{"formula": "AlSiO3", "sg": "P-31m", "xc": "DD-RSH-CAM", "calculated E_gap [eV]": 8.77}
{"formula": "SnO (stannous oxide)", "sg": "Pca2_1", "xc": "HSE06 hybrid DFT", "calculated E_gap [eV]": 2.26, "experiment": "SnO (P4/nmm): band gap = 0.7 eV (indirect, approximate)"}